Ba3Sr (P-6m2) by r2SCAN meta-GGA -> lattice constant a 4.450 Å, lattice constant c 14.76 Å
BiGaO3 (No. 26), germanium at the bismuth position, substituted fraction x = 1/6 by HSE06 hybrid DFT -> substitution energy 0.57 eV
pyrite-type N2Pd (No. 205), chromium at the palladium position, substituted fraction x = 1/16 by r2SCAN+rVV10 (remark: doubtful) -> substitution energy -1.43 eV
Ca2MgPt2 (No. 71), (100) slab, film thickness 8.6 Å by DFT (PBEsol) -> surface energy 1.08 J/m2
HfPt2ScSr (No. 119), (100) slab, film thickness 9.1 Å by r2SCAN meta-GGA -> work function 3.42 eV
Sc4AgCu2Ga (R-3m) by DFT (PBEsol) -> volume 17.7 Å³/atom
ordered CdS0.5Se0.5 (No. 25), neutral vacant sulfur site (site 2 of 2), 24-atom host supercell, chemical potentials taken from the elemental phases by PET-OMat-S (machine-learned potential) -> formation energy 2.67 eV
AsB2InP2 (No. 156), (11-20) slab, film thickness 5.2 Å by HSE06 hybrid DFT -> ionization potential 4.75 eV
Al3Zr5 (No. 140), (101) slab, film thickness 12.0 Å by r2SCAN meta-GGA -> work function 3.74 eV [experimental value: Al3Zr5 (phase not stated): work function 3 eV (1550 K, approximate)]
AgBS2 (No. 15), (001) slab, film thickness 11.6 Å by PBEsol+D3(BJ) -> ionization potential 5.93 eV
CGe2SiSn (No. 8) by r2SCAN meta-GGA -> formation energy 0.48 eV/atom
Ga2In4LaPd (No. 123), cadmium at the indium position, substituted fraction x = 1/16 by r2SCAN meta-GGA -> substitution energy 0.06 eV